## a-TiSi$_2$O$_6$, one CO molecule, at one cell's bottleneck, in a ring of 2 Ti, 4 Si and 6 O atoms, centred 1.91 Å from the nearest atom of the undisturbed glass, closest contact O to O 2.55 Å
transition-state theory on r²SCAN+rVV10 results
remark: not checked against measurements; a learned potential made the glass; uncertain by an order of magnitude or more; a real film may be far more permeable
log10 of that cell's dilute-gas permeability in mol/(m s Pa) at 25 °C: -32.3
log10 of that cell's dilute-gas permeability in mol/(m s Pa) at 200 °C: -26.2
log10 of that cell's dilute-gas permeability in mol/(m s Pa) at 400 °C: -23.0
log10 of that cell's dilute-gas permeability in mol/(m s Pa) at 900 °C: -19.7